[r2SCAN+rVV10] unsupported (001) nanosheet comprising 6 cationic layers of orthorhombic Pca21-Hf₀.₅Zr₀.₅O₂, polar axis c, Hf and Zr in alternate planes, at -1.5% biaxial strain, bare, faces named by its polarization as cut (remark: not checked against measurements; the film left that phase as it relaxed, and what it became depends on the search): average bond length of 2-fold coordinated O at the positive polar surface = 2.02 Å, average Bader charge of 2-fold coordinated O on the positive polar surface = -1.28 e, average bond length of 3-fold coordinated O at the positive polar surface = 2.05 Å, average Bader charge of 3-fold coordinated O on the positive polar surface = -1.27 e, average bond length of 4-fold coordinated O at the positive polar surface = 2.23 Å, average Bader charge of 4-fold coordinated O on the positive polar surface = -1.36 e
[r2SCAN+rVV10] free-standing (112) slab of tetragonal (P42/nmc) HfO₂ with 8 cation layers, indexed on a 3.6 × 3.6 × 5.2 Å cell, at +1.5% biaxial strain, bare (remark: not checked against measurements; it may have no barrier to the lower form; only metastable): average bond length d_avg of O coordinated to 2 metal atoms at the surface with lower E_vac = 2.00 Å, mean Bader (AIM) charge per O atom bonded to 2 cations at the face whose vacuum level lies lower = -1.25 e, average bond length d_avg of O coordinated to 3 metal atoms at the surface with lower E_vac = 2.09 Å, mean Bader (AIM) charge per O atom bonded to 3 cations at the face whose vacuum level lies lower = -1.33 e
[r2SCAN+rVV10] vacuum-separated ZrO₂ (100) slab containing 5 cation planes and constructed from the cubic structure (space group Fm-3m), bare, held to its symmetry (remark: not checked against measurements; keeps its phase only while its symmetry is held): mean surface M–(μ_2-O) bond distance = 2.04 Å, mean Bader charge qB of μ_2-O at the surface = -1.26 e, mean surface M–(μ_4-O) bond distance = 2.24 Å, mean Bader charge qB of μ_4-O at the surface = -1.35 e